Simulation summary

compound, symmetry, case, theory, remark, result
baddeleyite-type HfO2, -, "carbon substitutional on oxygen neighboring a calcium substitutional on hafnium, charge 0, spin 1, on the O site with 3 Hf at a mean 2.08 Å, about C1 symmetry, nucleus: O with 3 Hf at 2.13 to 2.19 Å and 1 Ca at 2.36 Å, 2.79 Å from the atom with the most spin", DD-PBE0 on HSE06 geometries, -, isotropic ¹⁷O hyperfine coupling a -6.75 MHz; axial ¹⁷O hyperfine coupling b (A∥ = a + 2b) -2.03 MHz; quadrupole coupling eQVzz/h of ¹⁷O 1.38 MHz; net spin on the atom (in its Voronoi cell) 0.033 electrons
bare Mo(110), -, "band of the N-C stretch of CH3 bonded to N (mixed with the N-C stretch of CH2 bonded to two Mo and N; one mode per cell) at the reacting site after the step NMe2* → MeN=CH2* + H* (earlier: NMe2 is adsorbed alone), 1.1 nm² cell", rev-vdW-DF2, such values missed their lab check in r2SCAN+rVV10; the product may have lower forms, harmonic wavenumber 1119 cm-1
fluorite CeO2, -, nickel substitutional on cerium, r²SCAN with HSE06 band edges, this method missed its lab check on levels, zero phonon line (hole capture at charge -2) 1.93 eV; relaxation energy (hole capture at charge -2) 0.65 eV; classical barrier to nonradiative capture (hole capture at charge -2) 0.63 eV
the reactant complex of the gas-phase abstraction Ru(acac)2(CO)2 + OH → Ru(CH3C(O)CHC(CH2)O)(acac)(CO)2 + H2O, -, doublet; acac: acetylacetonate, ωB97X-D3(BJ), -, C-H distance (bond that the reaction breaks) 1.10 Å; C-H Mayer bond order (bond that the reaction breaks) 0.95; O-H distance (bond that the reaction forms) 2.83 Å; O-H Mayer bond order (bond that the reaction forms) 0.00
otherwise pristine GaP(110) surface, -, "reaction H2(g) + Cl* → H* + HCl(g) (exchange with a surface group; the molecule's H atom bonds to the surface group's Cl atom, and the rest of the molecule stays on the surface) at a surface Ga atom, H adsorbed on a neighboring P atom, simulation cell of 1.25 nm²", r²SCAN+rVV10, "its k-points omit Γ, so the gap may be too wide", "highest occupied level of the slab (before the step, relative to vacuum) -6.01 eV; lowest unoccupied level of the slab (before the step, relative to vacuum) -4.10 eV; highest occupied level of the slab (after the step, with any gaseous product gone, relative to vacuum) -5.72 eV; lowest unoccupied level of the slab (after the step, with any gaseous product gone, relative to vacuum) -3.79 eV"
"unsaturated bond on a Si atom bonded to three O atoms, close to the interface of SiO2 on Si0.75Ge0.25(110) strained to match Si", -, "4.3 Å into the amorphous SiO2 from interface 2, total charge 0, reaction: Si• + HCl → Si-Cl + H", DFT (r2SCAN), one path at one site in one model; an end point may not be fully relaxed; not checked against measurements, energy of the initial state relative to the neutral dangling bond alone and HCl in the gas 0.54 eV; energy of the final state relative to the neutral dangling bond alone and HCl in the gas -0.29 eV; reaction energy from separated reactants to separated products -0.22 eV
ordered Hf0.5Zr0.5O2, "Pc, monoclinic", "fluorine substitutional on oxygen neighboring a hydrogen interstitial, O position, neighbour shell 1 Hf + 2 Zr averaging 2.11 Å, spin moment 1 μB at q = +1, 0 μB at q = 0, metastable at q = 0", HISS, one charge is never the lowest (negative U), mass-weighted displacement ΔQ between the charge states (+1/0) 4.95 amu^½ Å; largest displacement of an atom between the charge states (+1/0) 0.50 Å
"SiMe3Cl adsorbed on fluorinated hexagonal La2O3(0001), with 15.0 F per nm²", -, "coverage 0.83 per nm², intact", ωB97M-V//r²SCAN+rVV10, "not checked against measurements; one of several forms of this termination; the surface is metastable, as it has a lower form", adsorption energy (negative if bound) -0.71 eV
"titanium-doped HfO2 in the polar Pca2_1 phase, Ti on 6.25% of cation sites", -, "epitaxially strained to the (001) plane of the polar phase at +1% biaxial strain, in its own lowest-energy orientation, single Hf30Ti2O64 SQS", DFT (LDA), not checked against measurements, shortest edge of the pseudocubic cell 4.931 Å; middle edge of the pseudocubic cell 5.008 Å; longest edge of the pseudocubic cell 5.222 Å
non-crystalline In–Ga–Zn oxide with [In]:[Ga]:[Zn] = 3:1:1, -, "O atom (bonded to 3 In and 1 Zn at 2.16 to 2.27 Å), defect-free, melt-quenched sample 7", LAK on r²SCAN geometries, such values missed their lab check; a learned potential made the glass, quadrupole coupling C_Q of ¹⁷O 2.05 MHz
Ni(dmap)2 adsorbed on Ni/Si-terminated NiSi(111) precovered with 3.9 CH3 per nm², -, "1.54 nm² cell, dmap: 1-dimethylamino-2-propoxide", rev-vdW-DF2, this method missed its lab check on clean surfaces; a bond is so stretched that an adsorbate may be little more than its pieces; an adsorbed state may be short-lived, change in adsorption energy from the clean surface (positive if weaker) 2.07 eV
"F⁻ cleavage of Si-C in SiF3-C2H5(aq), a cluster model of a low-κ film as made or after plasma", -, "3 extra explicit H2O, [etchant] = 1 M, associative pathway", PBE0-D3(BJ)/SMD//B3LYP-D4, this method missed its lab check, "Gibbs energy of the reactant complex relative to the separated reactants (25 °C) 37.7 kJ/mol; Gibbs energy of the first transition state relative to the separated reactants (Si-F forms and Si-O forms, 25 °C) 98.3 kJ/mol; Gibbs energy of the intermediate relative to the separated reactants (adduct, 25 °C) 35.6 kJ/mol; Gibbs energy of the second transition state relative to the separated reactants (Si-C breaks and H transfer, 25 °C) 126.5 kJ/mol; Gibbs energy of the product complex relative to the separated reactants (25 °C) -97.7 kJ/mol"
"SiH2(NHtBu)2 adsorbed on hydroxylated bixbyite In2O3(111), with 3.4 bridging OH per nm²", -, "non-dissociative adsorption, θ = 0.56 nm⁻²", r²SCAN+rVV10, "not checked against measurements; at best metastable, as a reacted form is lower in r2SCAN+rVV10", adsorption energy (negative if bound) -1.91 eV
anatase TiO2, "I4_1/amd, tetragonal", "aluminum substitutional on titanium neighboring an yttrium substitutional on titanium, q = -2", DFT (r2SCAN), such values missed their lab check, initial-state O 1s binding-energy shift from the perfect crystal (one atom 3.3 Å from the defect's centre) -0.42 eV; initial-state O 1s binding-energy shift from the perfect crystal (one atom 3.6 Å from the defect's centre) -0.40 eV
AlN, -, "native aluminum interstitial, N↑ − N↓ equivalent to 0 μB at q = +3 and 1 μB at q = +2, higher-lying local minimum at q = +2", DFT (r2SCAN), one charge is never the lowest (negative U), mass-weighted displacement ΔQ between the charge states (+3/+2) 5.23 amu^½ Å; largest displacement of an atom between the charge states (+3/+2) 0.64 Å
reaction Mo((CH3)3CN)2(N(CH3)2)2* → Mo((CH3)3CN)2(CH3NCH2)(N(CH3)2)* + H* on Si-terminated tetragonal MoSi2(112) precovered with 4.8 Cl per nm², -, surface cell area 1.65 nm², harmonic transition-state theory on r²SCAN+rVV10//rev-vdW-DF2, "the same calculation in rev-vdW-DF2 missed its lab check on clean surfaces' barriers; the surface itself rearranges; the layer rearranges into a higher form than its reference, and a lower one may exist; any barrier to entering the layer is left out; may be too fast, as any rise to the separated fragments isn't counted", "log10 of the reaction probability per collision from the gas (300 °C, if the layer doesn't block it) -9.1"
the reaction RhCl(CO)2* → Rh(CO)2* + Cl* on Si-terminated MnP-type RhSi(011) (axes b < a < c) precovered with 7.6 I per nm², -, 1.58 nm² cell, optB88-vdW//rev-vdW-DF2, the same calculation in rev-vdW-DF2 missed its lab check on clean surfaces' barriers; the saddle is mainly another motion than the bond's breaking, activation barrier from the adsorbed reactant 1.17 eV
TaN, "Fm-3m, cubic", "free-standing (100) slab, 2.2 nm thick,, 10-layer slab at 300 K, current in the [001] direction", DFT (r2SCAN), not checked against measurements, ballistic conductance per width (Fermi level shifted by -0.2 eV) 27.1 G₀/nm; ballistic conductance per width (Fermi level shifted by -0.1 eV) 26.2 G₀/nm; ballistic conductance per width (Fermi level shifted by +0.1 eV) 24.9 G₀/nm; ballistic conductance per width (Fermi level shifted by +0.2 eV) 25.5 G₀/nm
Ru2Al3, "I4/mmm, tetragonal", "scandium substitutional on aluminum, lowest-energy inequivalent site", optB86b-vdW on r²SCAN geometries, not checked against measurements, solution energy (against bulk Sc and bulk Al) -0.07 eV
vacant O site near the interface between SiO2 and relaxed Si0.25Ge0.75(001), -, "site in the amorphous SiO2 film, 0.0 Å off interface 1, CN = 2 (Si)", DFT (r2SCAN), one site in one model; one charge is only metastable; the same calculation in HSE06 missed its lab check, transition level above valence band of Si0.25Ge0.75 (0/-1) 3.03 eV; transition level above valence band of Si0.25Ge0.75 (0/-2) 1.94 eV; transition level above valence band of Si0.25Ge0.75 (-1/-2) 0.86 eV
rutile GeO2, -, "cobalt substitutional on germanium, N↑ − N↓ equivalent to 2 μB at q = -1 and 3 μB at q = -2, higher-lying local minimum at q = -1", HISS + one-dimensional multiphonon theory with HSE06 coupling, "a lower electronic state was found; other routes probably dominate; such values missed their lab check badly, and real capture can be far faster", direct multiphonon capture cross-section at 300 K (electron capture at charge -1) 3.2e-22 cm²
otherwise H-saturated Si(110) surface, -, "band of the Si-H stretch of SiH bonded to three Si (the lower in wavenumber of 2 such; one mode per cell) at the reacting site after the step GaCl3(g) → GaCl2* + Cl* (at two bonded surface atoms (bare Si and bare Si)), cell area 1.3 nm²", rev-vdW-DF2, the product may have lower forms, mean length of the stretching bonds 1.510 Å
the transition state of the gas-phase protolysis NiCl2 + HBr → NiBrCl + HCl, -, triplet path, ωB97X-D3(BJ), -, magnitude of the imaginary frequency 576 cm-1; total Hirshfeld charge on the first reactant's atoms -0.03 e; net spin population on the first reactant's atoms 1.91
the gas-phase oxidative addition Rh(EtCp)(CO) + CH3CH2I → Rh(C2H5)(EtCp)I(CO), -, -, r²SCAN-D4//ωB97X-D3(BJ), the same calculation in ωB97M-V missed its lab check on activation energies; backside and radical paths weren't searched, "activation enthalpy at 298 K (from separated reactants, singlet path) -42.3 kJ/mol"